{"formula": "In3GaPSb3", "sg": "Pm", "case": "+3% shear strain between [001] and [010]", "xc": "r2SCAN meta-GGA", "mean nearest-neighbor separation [Å]": 2.630, "shortest P–neighbor distance in the first coordination shell [Å]": 2.451, "distance from phosphorus to the furthest atom in its first coordination sphere [Å]": 2.679}
{"formula": "VTiS3Se", "sg": "P3m1", "xc": "r²SCAN+D3(BJ)", "density of states N(E) averaged over approximately EF ± 0.2 eV [states/eV per atom]": 0.303, "spin polarisation near the Fermi level [%]": 56.29, "G_VRH [GPa]": 26.92, "isotropic Young's modulus in the Voigt–Reuss–Hill (VRH) scheme [GPa]": 66.38, "second-order elastic constant C11 [GPa]": 127.3, "second-order elastic constant C12 [GPa]": 41.58}
{"formula": "tin disulfide", "sg": "Fd-3m", "xc": "r²SCAN+D3(BJ)", "static dielectric constant": 12.4, "experimental value": "SnS2 (P-3m1): static permittivity 6.2 (along c, infrared reflectivity)"}
{"formula": "Ta-Ni-Cu compound TaNi2Cu", "sg": "Pmmm", "case": "on the lattice of TaPt2Cu", "xc": "HSE06 hybrid DFT", "density of states N(E) averaged over approximately EF ± 0.2 eV [states/eV per atom]": 0.552, "average vF [10⁵ m/s]": 4.901}